DFT results

## (11-20)-oriented PbSnSSe surface (No. 160), 6.3 Å film
HSEsol results
electron affinity: 3.92 eV

## ZnSe (zinc monoselenide) (No. 129), sheet, 4 layers
LDA results
electron affinity: 4.34 eV
experiment: ZnSe (cubic, F-43m): electron affinity 4.09 eV

## (11-20)-oriented InAlPAs surface (No. 160), 4.1 Å film
HSE06@PBE results
electron affinity: 3.42 eV

## (10-10)-oriented wurtzite boron nitride surface, 4.4 Å film
GGA-PBE results
electron affinity: 1.23 eV
experiment: BN (cubic, F-43m): electron affinity -0.3 eV

## AlNbO4 (aluminum orthoniobate) (No. 65), (010) facet, 12.9 Å film
LDA results
electron affinity: 5.82 eV

## (001)-oriented monoclinic hafnium(IV) oxide surface (No. 14), 5.2 Å film
HSE06@PBE results
electron affinity: 2.23 eV
experiment: HfO2 (phase not stated): electron affinity 2.7 eV

## (111)-oriented antifluorite disodium telluride surface, 8.4 Å film
rSCAN results
electron affinity: 1.72 eV

## NaYS2 (R-3m), (11-20) surface, 3.9 Å film
r²SCAN results
electron affinity: 2.26 eV

## CaHBr (calcium hydride bromide) (No. 129), sheet, 1 layer
PBE+D3(BJ) results
electron affinity: 2.62 eV

## (11-20)-oriented CaCd2P2 surface (No. 164), 6.5 Å film
r²SCAN results
electron affinity: 3.84 eV

## Si (elemental silicon), (111) facet, 9.4 Å film, hydrogen-capped
LDA results
electron affinity: 3.90 eV

## rock-salt BaO (Fm-3m), (001) surface, 8.2 Å film
WC results
electron affinity: 0.33 eV
experiment: BaO (Fm-3m): electron affinity 1 eV

## WMoS4 (No. 8), sheet, 1 layer
PBE0@PBE results
electron affinity: 3.33 eV

## InBP2, (11-20) film, about 7 Å thick (on the ordered crystal's own axes)
GGA-PBE results
electron affinity: 4.24 eV

## zinc-blende SiGe (F-43m), (110) surface, 3.9 Å film, hydrogen-capped
GGA-PBE results
electron affinity: 2.81 eV

## Al2InGaTeSe3 (No. 8), sheet, 2 layers
optB88-vdW results
remark: doubtful
electron affinity: 4.48 eV